Computed values

Compound & Space group & Method & Result \\
\hline
Ta4FeGe & P4/mcc & r2SCAN & maximum on-site magnetic moment 1.46 μB; magnetization 0.00 T; absolute DOS spin polarization at EF 0.0 %; energy of the lowest non-ferromagnetic order relative to the ferromagnetic state -16 meV per magnetic atom \\
cubic Cs2I6LiLu & Fm-3m & r²SCAN+rVV10 & net magnetization 0.00 μB per atom \\